Calculated properties

| formula | case | functional | remark | lower limit of log10 r_uptake(Pt(111)) − log10 r_uptake(SiO2) at 550 °C | log10(uptake rate on Pt(111) / uptake rate on SiO2) at 550 °C, upper limit |
|---|---|---|---|---|---|
| bare Pt(111) versus amorphous SiO2 with 4.1 OH per nm² | initial uptake of MoCl5 after the inhibitor trimethoxy(propyl)silane (100 Pa; a full layer wherever it stays), precursor at 10 Pa | transition-state theory on optB88-vdW//r2SCAN+rVV10 (no better than guessing on published processes) | r2SCAN+rVV10 missed its lab check on sticking probabilities; first steps on ideal surfaces, not a film's selectivity; one patch of a glass that a learned potential made; the limits are for a further step that takes 1 s or no time; the slab has a lower form; this approach missed its lab check on selectivity; uptake on Pt(111) is rough; uptake on SiO2 may be too low | -2.0 | 1.0 |